t-Hf0.5Zr0.5O2:Y (P42/nmc) with 6.25% Y on the cation sublattice and 1.56% charge-compensating V_O on the O sublattice, clamped to the polar phase's (111) plane at 0% biaxial strain, in its own lowest orientation, one quasi-random Hf15Zr15Y2O63 cell / DFT (LDA) (remark: not checked against measurements) / mean optical permittivity 5.33
diamond(100)-(2×1), with one H on each dimer atom, band of the C-H stretch of CH bonded to three C (mixed with the motion of the slab's own bonds; 16 modes per cell), 1.0 nm² cell / rev-vdW-DF2 / harmonic wavenumber (intensity-weighted mean) 2936 cm-1
reaction Ru(chd)* + O* → Ru(cyclo[CH2CHCHCHCHCH])* + OH* on Ru(10-11), chd: 1,3-cyclohexadiene / optB88-vdW//rev-vdW-DF2 (remark: this method puts whole depositions too far uphill) / reaction energy (each species adsorbed separately) 0.04 eV
reaction cyclo[C(CH2CH3)(SiH2)CHCHCHCH]* → cyclo[C(CH2CH3)(SiH)CHCHCHCH]* + H* on Ni/Si-terminated NiSi(010) (axes b < a < c) / harmonic transition-state theory on r2SCAN+rVV10//rev-vdW-DF2 (remark: the same calculation in rev-vdW-DF2 missed its lab check on barriers) / log10 of the forward rate constant in s⁻¹ (200 °C) 10.8 / log10 of the forward rate constant in s⁻¹ (300 °C) 11.2 / log10 of the forward rate constant in s⁻¹ (400 °C) 11.6 / log10 of the backward rate constant in s⁻¹ (300 °C, per site at unit coverages) 7.9
gaseous InMe2(StBu), name: (tert-butanethiolato)dimethylindium / binary-encounter-Bethe (BEB) theory on Hartree-Fock orbitals with an ωB97M-V threshold (remark: not checked against measurements) / electron-impact ionization rate coefficient (Maxwellian electrons, kT = 2 eV) 8.5e-16 m³/s / electron-impact ionization rate coefficient (Maxwellian electrons, kT = 3 eV) 5.9e-15 m³/s / electron-impact ionization rate coefficient (Maxwellian electrons, kT = 5 eV) 3.5e-14 m³/s / electron-impact ionization rate coefficient (Maxwellian electrons, kT = 10 eV) 1.7e-13 m³/s
gas-phase dissociative attachment (e + NiCl2(NH3) → NH3 + NiCl2⁻) / CCSD(T)//ωB97X-D3(BJ) (remark: not checked against measurements) / thermochemical threshold energy at 0 K -1.81 eV
InGaZnO4 [P2/m], Al on Zn's site next to interstitial O, with its cations ordered, in its lowest form at each charge / hybrid DFT (HSE06) (remark: it may have changed its form; not checked against measurements) / change in formation energy at +1% strain under uniaxial stress along [100] (charge -1, Fermi level at the valence band top) -84 meV
CH4 adsorbed on α-cristobalite SiO2(101) with 4.9 Si-CH3 per nm², coverage 0.61 per nm², intact / ωB97M-V//r2SCAN+rVV10 (remark: not checked against measurements) / adsorption energy (negative if bound) -0.15 eV